{"compound": "Au₂Pd₃Mg", "space_group": "P6̄2m, hexagonal", "system": "197Au Mössbauer spectroscopy", "method": "r2SCAN", "ΔEQ(Au) [mm/s]": -1.14, "Vzz at the Au nucleus [×10²¹ V/m²]": -10.8, "quadrupole asymmetry parameter for gold": 0.00}
{"compound": "Ir₂WTa", "space_group": "P4/mmm, tetragonal", "system": "193Ir Mössbauer spectroscopy", "method": "r2SCAN", "ΔEQ(Ir) [mm/s]": -0.37, "Vzz at the Ir nucleus [×10²¹ V/m²]": -2.29, "quadrupole asymmetry parameter for iridium": 0.56}
{"compound": "Ru3Ir", "space_group": "Pmm2", "system": "193Ir Mössbauer spectrum", "method": "r2SCAN", "ΔEQ(Ir) [mm/s]": -0.32, "Vzz at the Ir nucleus [×10²¹ V/m²]": -2.02, "quadrupole asymmetry parameter for iridium": 0.49}
{"compound": "Rb2MnIr3O12", "space_group": "R-3m", "system": "193Ir Mössbauer spectrum", "method": "r2SCAN", "ΔEQ(Ir) [mm/s]": -2.71, "Vzz at the Ir nucleus [×10²¹ V/m²]": -17.5, "quadrupole asymmetry parameter for iridium": 0.07}
{"compound": "AlIr₂Co₂Mn₂Si", "space_group": "P4̄m2, tetragonal", "system": "193Ir Mössbauer spectroscopy", "method": "r2SCAN", "ΔEQ(Ir) [mm/s]": -0.32, "Vzz at the Ir nucleus [×10²¹ V/m²]": -1.85, "quadrupole asymmetry parameter for iridium": 0.94}
{"compound": "AuPt₄Fe₅", "space_group": "P4/mmm, tetragonal", "system": "197Au Mössbauer spectroscopy", "method": "r2SCAN", "ΔEQ(Au) [mm/s]": 0.10, "Vzz at the Au nucleus [×10²¹ V/m²]": 0.91, "quadrupole asymmetry parameter for gold": 0.00}
{"compound": "IrAg2Ga8", "space_group": "C2/m", "system": "193Ir Mössbauer spectrum", "method": "r2SCAN", "ΔEQ(Ir) [mm/s]": -1.51, "Vzz at the Ir nucleus [×10²¹ V/m²]": -9.61, "quadrupole asymmetry parameter for iridium": 0.31}
{"compound": "Ga₂Au₂Mg", "space_group": "P6₃/mmc, hexagonal", "system": "197Au Mössbauer spectroscopy", "method": "r2SCAN", "ΔEQ(Au) [mm/s]": -0.17}